Calculated properties

non-crystalline SiOₓ of composition x = 1.75 (Si40O70 cell), one NH3 molecule, lowest-energy interstitial site of one cell, centre 2.44 Å from the nearest pristine host atom, shortest contact with the host N···Si 2.13 Å
functional: PBE0-D3(BJ) on r2SCAN+rVV10 geometries
remark: not checked against measurements; the glass is a bond-switching model
solution energy (from the free gas, negative if bound): -0.74 eV

GaN, iron–fluorine complex (Fe_Ga–F_N), charge +2, spin 5/2, about Cs symmetry, nucleus: Ga with 4 N at 1.93 to 1.96 Å, 3.2 Å from the atom with the most spin, mean of 2 alike, the lower in isotropic coupling's size of 2 such
functional: r2SCAN on HSE06 geometries
remark: the isotropic part lacks core polarization; in a test radical the isotropic part was over 25% off the all-electron value
isotropic ⁶⁹Ga hyperfine coupling a: 7.96 MHz
axial ⁶⁹Ga hyperfine coupling b (A∥ = a + 2b): 1.43 MHz

(0001)-oriented wurtzite Zn0.67Mg0.33O between short-circuited nitrogen-terminated VN(111) electrodes, 8 cation layers thick, ordered alloy with zigzag minority-cation chains, rocksalt VN strained to match the film, abrupt interfaces, single domain, layers numbered from the interface the polarization points away from
functional: r2SCAN+rVV10
remark: not checked against measurements; an electrode reconstructed
mean cation Bader charge in cation plane 7: 1.41 e
mean cation Bader charge in cation plane 8: 1.42 e

gaseous La(NH2)(OiPr)2, name: amidodiisopropoxolanthanum
functional: G0W0@ωB97X-D3(BJ)//ωB97X-D3(BJ)
remark: not checked against measurements
binding energy of occupied level 7 (counted from the highest, with levels of like energy grouped): 12.7 eV
binding energy of occupied level 8 (counted from the highest, with levels of like energy grouped): 13.5 eV
binding energy of occupied level 9 (counted from the highest, with levels of like energy grouped): 14.3 eV
binding energy of occupied level 10 (counted from the highest, with levels of like energy grouped): 14.7 eV
binding energy of occupied level 11 (counted from the highest, with levels of like energy grouped): 14.9 eV
binding energy of occupied level 12 (counted from the highest, with levels of like energy grouped): 15.6 eV

AlN, titanium–gallium complex (Ti_Al–Ga_Al), charge +1, atom: Ti with 4 N at 1.92 Å, part of the defect
functional: r2SCAN meta-GGA
Bader charge of Ti (ground state): 2.02 e

gaseous AlMe2(SiMe3), name: dimethyl(trimethylsilyl)aluminium
functional: binary-encounter-Bethe (BEB) theory on G0W0 levels//ωB97X-D3(BJ)
remark: this method missed its lab check
peak total electron-impact ionization cross section: 23.8 Å²

the aqueous oxidation of the Si-Sn bond of SiH3-SnH3 (a cluster model of SiGeSn) by peracetic acid, 3 further explicit waters, etchant at 1 mol/L, multistep oxidation
functional: LC-ωPBE-D3(BJ)/SMD//B3LYP-D4
remark: this method missed its lab check
Gibbs energy of the reactant complex relative to the separated reactants (25 °C): 22.7 kJ/mol
Gibbs energy of the intermediate relative to the separated reactants (adduct, 25 °C): 99.7 kJ/mol
Gibbs energy of the second transition state relative to the separated reactants (Sn-O forms, Si-Sn breaks, O-O breaks and H transfer, 25 °C): 115.2 kJ/mol
Gibbs energy of the product complex relative to the separated reactants (25 °C): -404.2 kJ/mol

the reaction Ti(CH3)Cl3* → Ti(CH2)Cl3* + H* on Al-terminated γ-TiAl(110) precovered with 8.8 Cl per nm², 1.37 nm² cell
functional: rev-vdW-DF2
remark: this method missed its lab check on clean surfaces' barriers; the surface itself rearranges; the layer rearranges into a lower form than its reference; an adsorbed state may be short-lived; the layer has a lower arrangement that the search missed; counts from the reactant's rearranged layer; the search may have missed a lower arrangement of the layer; may include a further rebuilding of the surface; the layer is metastable
activation barrier from the adsorbed reactant: 1.31 eV